{"compound": "MnWB2", "space_group": "Amm2", "method": "r²SCAN", "remark": "metallic, and in good metals electrons carry most of the heat", "bulk modulus divided by modulus of rigidity": 1.38, "longitudinal sound velocity [km s⁻¹]": 6.93, "shear sound velocity [km s⁻¹]": 4.20, "average sound velocity [km s⁻¹]": 4.64, "ΘD [K]": 651, "minimum phonon thermal conductivity [W/(m·K)]": 1.9}
{"compound": "Ni3Nb2B2", "space_group": "Cmmm", "method": "r²SCAN", "interband contribution to ε2 at 3 eV": 19, "interband contribution to ε2 at 5 eV": 8.7}